First-principles data

Q: What does optB88-vdW//r2SCAN+rVV10 give for the reaction CoCp2 → Co(C5H5)* + C5H5* (CoCp2 = bis(cyclopentadienyl)cobalt) at a full inhibitor layer of acetylacetone (enol) (bound by Hacac → C5H7O2* + ½ H2; 2.7 per nm²) on bare Co(0001) (1.47 nm² cell) (remark: not checked against measurements; a structure isn't fully relaxed; a surface atom is drawn up, over an unknown barrier; from a constrained structure, not a true saddle; the inhibitors move aside, over an unknown barrier)?
A: The transition-state energy (relative to the separated reactants) is 4.02 eV, the activation barrier (from the adsorbed state) is 4.78 eV and the shift of the transition-state energy by the inhibitor (inhibited less uninhibited surface, each at its best site) is 4.85 eV.

Q: What does CCSD(T)//ωB97X-D3(BJ) give for the gas-phase dissociative electron attachment e⁻ + NbS → Nb⁻ + S (remark: not checked against measurements; some of this molecule's thresholds have a large triples correction; an atom's spin-orbit lowering may be too small)?
A: The thermochemical threshold energy at 0 K is 4.63 eV.

Task: estimate the PBEsol on r2SCAN geometries result for vacancy on the Sb sublattice at the (111) intrinsic SF in GaSb (gallium antimonide) (No. 216) (charge +1) (remark: not checked against measurements).
Answer: segregation energy (on the site nearest the fault plane, negative if bound, from the side of the polar fault on which the guest's energy is lower) -0.075 eV

Task: estimate the r2SCAN+rVV10 result for GaN (wurtzite), Zn content 4.17% and Zr content 4.17% of cation sites (stress-free, one quasi-random Ga44Zn2Zr2N48 cell).
Answer: effective coordination number of Ga 4.0, mean bond length of Ga 1.946 Å, effective coordination number of Zn 4.0, mean bond length of Zn 2.025 Å, effective coordination number of Zr 4.0 and mean bond length of Zr 2.056 Å

Task: estimate the r²SCAN result for a free-standing 0.23 nm thick (111) film of Al (Fm-3m) (1 atomic layer, 300 K, current along [1-21]) (remark: not checked against measurements).
Answer: ballistic conductance per width (Fermi level shifted by -0.2 eV) 6.32 G₀/nm, ballistic conductance per width (Fermi level shifted by -0.1 eV) 6.56 G₀/nm, ballistic conductance per width (Fermi level shifted by +0.1 eV) 6.61 G₀/nm and ballistic conductance per width (Fermi level shifted by +0.2 eV) 6.50 G₀/nm

Task: estimate the r²SCAN result for an ordered alloy formed by replacing 1 out of every 16 Si atoms with Pb in Si (silicon) (No. 227) (neutral Si15Pb cell of symmetry F-43m, in tension along [111], other stresses relaxed).
Answer: true tensile stress (at 1% tensile strain) 1.73 GPa, true tensile stress (at 2.5% tensile strain) 4.23 GPa, true tensile stress (at 5% tensile strain) 8.12 GPa, true tensile stress (at 7.5% tensile strain) 11.6 GPa, true tensile stress (at 10% tensile strain) 14.5 GPa and true tensile stress (at 12.5% tensile strain) 16.7 GPa

Task: estimate the PBEsol + Boltzmann transport with a constant mean free path result for the platinum germanide Pt₃Ge (No. 140) (r2SCAN structure) (remark: the same calculation in r2SCAN missed its lab check; the lattice has imaginary phonons at 295 K in one or more functionals).
Answer: ordinary weak-field Hall coefficient at 295 K (negative if electron-like) (field along a) 9.21 ×10⁻¹⁰ m³/C, ordinary weak-field Hall coefficient at 295 K (negative if electron-like) (field along c) -23.0 ×10⁻¹⁰ m³/C and ordinary weak-field Hall coefficient at 295 K (negative if electron-like) (averaged over directions) -1.52 ×10⁻¹⁰ m³/C

Task: estimate the r2SCAN+rVV10 result for bromine atom replacing sulfur in a free-standing 2H-WS₂ monolayer (remark: a lower bound, as the guest's own compounds aren't counted; not checked against measurements).
Answer: formation energy when neutral (W-rich, with Br from solid Br) 0.96 eV and formation energy when neutral (S-rich, with Br from solid Br) 2.24 eV

Q: What does r2SCAN+rVV10 give for one Cr atom on free-standing monolayer 1H-WS2 with two neighbouring S vacancies in the upper face (where it lands from below)?
A: The Bader charge of Cr is 0.92 e, the Hirshfeld moment of Cr is 4.33 μB, the net spin moment is 4 μB, the shortest Cr-S distance is 2.37 Å and the shortest Cr-W distance is 2.97 Å.

Q: What does B2GP-PLYP-D3(BJ)//ωB97X-D3(BJ) give for the gas-phase dissociative ionization e⁻ + Pd(hfac)2 → Pd(hfac)⁺ + hfac + 2 e⁻ (hfac: hexafluoroacetylacetonato) (remark: not checked against measurements)?
A: The thermochemical threshold energy at 0 K is 12.50 eV.

Q: What does HSE06 on r2SCAN geometries give for an O atom (bonded to 1 Ga and 2 Zn at 1.82 to 1.95 Å) in amorphous indium gallium zinc oxide with an atomic ratio of In:Ga:Zn = 5:1:6 (defect-free, quenched sample 2) (remark: such values missed their lab check; a learned potential made the glass)?
A: The quadrupole coupling C_Q of ¹⁷O is 4.18 MHz.

Task: estimate the B2GP-PLYP-D3(BJ)//ωB97X-D3(BJ) result for the gas-phase dissociation CHF=CF → CHF + CF (parent molecule: 1,2-difluorovinyl radical) (remark: not checked against measurements).
Answer: bond dissociation energy at 0 K 4.49 eV